Calculated properties

pseudocubic Si3P4 in P-43m
functional: Boltzmann equation in r²SCAN
relative coherence contribution to the lattice thermal conductivity at 300 K (BTE, r2SCAN): 0.47 %
lattice thermal conductivity anisotropy ratio κ_max/κ_min at 300 K (BTE, r2SCAN): 1.00
lattice thermal conductivity along the least conductive direction at 300 K (BTE, r2SCAN): 38.95 W/(m K)
mean relative phonon linewidth at 300 K (BTE, r2SCAN): 0.35 %
κ_l,avg at T = 300 K (r²SCAN): 39.0 W/(m K)

strontium polonide (SrPo) in Fm-3m, #225
functional: Boltzmann equation in r²SCAN
relative coherence contribution to the lattice thermal conductivity at 300 K (BTE, r2SCAN): 0.58 %
lattice thermal conductivity anisotropy ratio κ_max/κ_min at 300 K (BTE, r2SCAN): 1.00
lattice thermal conductivity along the least conductive direction at 300 K (BTE, r2SCAN): 6.28 W/(m K)
mean relative phonon linewidth at 300 K (BTE, r2SCAN): 1.25 %
BTE-calculated mean phonon thermal conductivity κ_ph at 300 K using the r²SCAN functional: 6.28 W/(m K)

Ga2GeO5 in Pnnm
functional: Boltzmann equation in r²SCAN
relative coherence contribution to the lattice thermal conductivity at 300 K (BTE, r2SCAN): 18.95 %
lattice thermal conductivity anisotropy ratio κ_max/κ_min at 300 K (BTE, r2SCAN): 1.38
smallest principal value of the lattice thermal conductivity tensor at 300 K calculated with the r²SCAN functional: 2.52 W/(m K)
mean relative phonon linewidth at 300 K (BTE, r2SCAN): 3.30 %
BTE-calculated mean phonon thermal conductivity κ_ph at 300 K using the r²SCAN functional: 3.11 W/(m K)

chalcopyrite CuBSe2 in I-42d
functional: Boltzmann equation in r²SCAN
relative coherence contribution to the lattice thermal conductivity at 300 K (BTE, r2SCAN): 3.00 %
lattice thermal conductivity anisotropy ratio κ_max/κ_min at 300 K (BTE, r2SCAN): 1.15
lattice thermal conductivity along the least conductive direction at 300 K (BTE, r2SCAN): 6.92 W/(m K)
mean relative phonon linewidth at 300 K (BTE, r2SCAN): 1.40 %
κ_l,avg at T = 300 K (r²SCAN): 7.26 W/(m K)

LiSi2N3 in Cmc21, #36
functional: Boltzmann equation in r²SCAN
relative coherence contribution to the lattice thermal conductivity at 300 K (BTE, r2SCAN): 0.56 %
lattice thermal conductivity anisotropy ratio κ_max/κ_min at 300 K (BTE, r2SCAN): 1.39
lattice thermal conductivity along the least conductive direction at 300 K (BTE, r2SCAN): 50.34 W/(m K)
mean relative phonon linewidth at 300 K (BTE, r2SCAN): 0.39 %
κ_l,avg at T = 300 K (r²SCAN): 62.35 W/(m K)

strontium indium tin sulfide Sr2In2SnS7 in P21/m, #11
functional: Boltzmann equation in r²SCAN+rVV10
relative coherence contribution to the lattice thermal conductivity at 300 K (BTE, r2SCAN): 11.91 %
lattice thermal conductivity anisotropy ratio κ_max/κ_min at 300 K (BTE, r2SCAN): 2.25
lattice thermal conductivity along the least conductive direction at 300 K (BTE, r2SCAN): 1.48 W/(m K)
mean relative phonon linewidth at 300 K (BTE, r2SCAN): 2.60 %
BTE-calculated mean phonon thermal conductivity κ_ph at 300 K using the r²SCAN functional: 2.21 W/(m K)
mean phonon thermal conductivity κ_ph at 300 K and 20 nm grain size calculated using r2SCAN with van der Waals corrections: 1.12 W/(m K)

Zn5Te4Se in Imm2, #44
functional: Boltzmann equation in r²SCAN+rVV10
relative coherence contribution to the lattice thermal conductivity at 300 K (BTE, r2SCAN): 1.93 %
lattice thermal conductivity anisotropy ratio κ_max/κ_min at 300 K (BTE, r2SCAN): 1.18
lattice thermal conductivity along the least conductive direction at 300 K (BTE, r2SCAN): 10.32 W/(m K)
mean relative phonon linewidth at 300 K (BTE, r2SCAN): 1.01 %
r²SCAN+rVV10 κ_l,avg at T = 300 K: 11.27 W/(m K)

magnesium cadmium telluride MgCdTe2 in P-4m2, #115
functional: Boltzmann equation in r²SCAN+rVV10
relative coherence contribution to the lattice thermal conductivity at 300 K (BTE, r2SCAN): 1.00 %
lattice thermal conductivity anisotropy ratio κ_max/κ_min at 300 K (BTE, r2SCAN): 1.14
lattice thermal conductivity along the least conductive direction at 300 K (BTE, r2SCAN): 4.85 W/(m K)
mean relative phonon linewidth at 300 K (BTE, r2SCAN): 1.30 %
BTE-calculated mean phonon thermal conductivity κ_ph at 300 K using the r²SCAN functional: 5.29 W/(m K)

GaGeO3 in P-31m
functional: Boltzmann equation in r²SCAN
relative coherence contribution to the lattice thermal conductivity at 300 K (BTE, r2SCAN): 1.59 %
lattice thermal conductivity anisotropy ratio κ_max/κ_min at 300 K (BTE, r2SCAN): 1.49
smallest principal value of the lattice thermal conductivity tensor at 300 K calculated with the r²SCAN functional: 20.09 W/(m K)
mean relative phonon linewidth at 300 K (BTE, r2SCAN): 1.28 %
BTE-calculated mean phonon thermal conductivity κ_ph at 300 K using the r²SCAN functional: 26.67 W/(m K)

lanthanum platinum iodide La4Pt2I3 in P-3m1, #164
functional: Boltzmann equation in r²SCAN+rVV10
relative coherence contribution to the lattice thermal conductivity at 300 K (BTE, r2SCAN): 5.98 %
r2SCAN+vdW average phonon linewidth-to-frequency ratio at 300 K: 1.9 %

BiGaTeO6 in P312, #149
functional: Boltzmann equation in r²SCAN
relative coherence contribution to the lattice thermal conductivity at 300 K (BTE, r2SCAN): 4.45 %
lattice thermal conductivity anisotropy ratio κ_max/κ_min at 300 K (BTE, r2SCAN): 1.28
lattice thermal conductivity along the least conductive direction at 300 K (BTE, r2SCAN): 4.72 W/(m K)
mean relative phonon linewidth at 300 K (BTE, r2SCAN): 1.64 %
κ_l,avg at T = 300 K (r²SCAN): 5.6 W/(m K)

gadolinium titanium tantalate (GdTiTaO6) in P312, #149
functional: Boltzmann equation in r²SCAN
relative coherence contribution to the lattice thermal conductivity at 300 K (BTE, r2SCAN): 12.00 %
mean relative phonon linewidth at 300 K (BTE, r2SCAN): 4.58 %